DFT results

DFT (r2SCAN) predicts that Mg2CdSe3 in Cc has a density of 4.08 g/cm^3, a ΔE vs. competing phases of 4 meV atom⁻¹ and a cohesive energy of 3.25 eV per atom.
r2SCAN+rVV10 gives Bi2In2Se5 in #164 a computed E_g of 0.0 eV.
DFT (r2SCAN) gives the (103) surface of Eu3Pd3ZnAs4 in #47 a surface energy per unit area of 0.8 J/m².
DFT (r2SCAN) predicts that the (111) surface of γ′-Ni3Al in Pm-3m has a WF of 4.8 eV.
DFT (r2SCAN) gives the (22-1) surface of MnRh4Sn6 in #121 a surface energy per unit area of 1.1 J/m².
DFT (r2SCAN) predicts that Cu5S4 in I-42m has an elastic shear modulus of 29 GPa and an elastic modulus of 80 GPa.
r2SCAN+U predicts that LiNi2O4 in P4332 has a density of 4.82 g/cm^3 and a ΔE vs. competing phases of -11 meV atom⁻¹.
derived from r2SCAN and from diffusion Monte Carlo on cohesion (with LDA's fixed nodes) predicts that calcite-type aluminum orthoborate in #167 has an E_coh/V (DMC) of 0.838 eV/Å³.
r2SCAN+rVV10 predicts that the (010) surface of CuAlTeSe in #9 has a surface energy per unit area of 0.5 J/m².
r2SCAN+rVV10 predicts that Cu2CdSnTeSe3 in #8 has a formation energy of -0.4 eV per atom.
hybrid DFT (HSE06) predicts that MgGaAlTe4 in #82 has a computed E_g of 2.2 eV.
DFT (r2SCAN) gives Mn5RhAs3 in #38 a formation energy of -0.4 eV per atom.
derived from r2SCAN and from the RPA on formation and cohesion (on r2SCAN's orbitals) gives GeTe3 in #25 an absolute difference between the RPA and DFT formation energies of 0.04 eV per atom.
DFT (r2SCAN) gives Mn5SiB2 in #140 a V/N of 10 Å^3/atom.
DFT (r2SCAN) predicts that CaNi2Ge2 in #139 has a magnetic moment of 0.0 μB per atom.
the RPA on formation and cohesion (on r2SCAN's orbitals) predicts that NaNbO2 in #194 has a cohesive energy E_coh from ACFDT-RPA of 5.65 eV per atom and a formation energy in the random phase approximation of -2.435 eV per atom.
DFT (r2SCAN) gives the (110) surface of NdTh8 in #139 a surface energy per unit area of 1.1 J/m².
r2SCAN+U gives LaMoO3 in #62 a computed lowest direct bandgap of 3.00 eV.
DFT (r2SCAN) gives the (10-14) surface of NaInSe2 in #166 a surface energy per unit area of 0.3 J/m².
r2SCAN+DMFT at 600 K gives perovskite calcium ferrate(IV) in #62 a proportion of states on the magnetic ions at the poorer edge of the DMFT band gap, defined as 0 if the gap is absent or set by a broad band of 0.00 %.
hybrid DFT (HSE06) gives barium calcium tantalate in #164 a computed lowest direct bandgap of 5.02 eV and a computed E_gap with SO coupling of 4.78 eV.
PBEsol+DMFT at 600 K, paramagnetic gives BaMnGeS4 in Fdd2 a max. local √⟨m_z²⟩ (DMFT) of 4.79 μB, a largest PM-state long-lived site magnetic moment along one axis calculated with DMFT of 4.76 μB and a PM-phase electronic gap within DMFT of 2.59 eV.
PBEsol+DMFT at 600 K with a fixed double counting, paramagnetic gives Heusler Cu2TiIn in Fm-3m a paramagnetic DMFT band gap of 0.0 eV, a DMFT mass enhancement of 1.23, a coefficient of the T-linear electronic heat capacity per formula unit in DMFT of 5.5 mJ/(mol K²), a max. local √⟨m_z²⟩ (DMFT) of 1.69 μB and a largest PM-state long-lived site magnetic moment along one axis calculated with DMFT of 0.21 μB.
hybrid DFT (HSE06) predicts that lanthanum zirconate pyrochlore has a computed lowest direct bandgap of 5.60 eV and a computed E_gap with SO coupling of 5.58 eV.